Computed values

Calculations on TiN on 1.8 nm HfO2 and 0.5 nm SiO2, cap plane with 1 Y, oxygen plane with 3 N, contact plane with 4 Mo with PBE yield a work of separation of 7.18 J/m².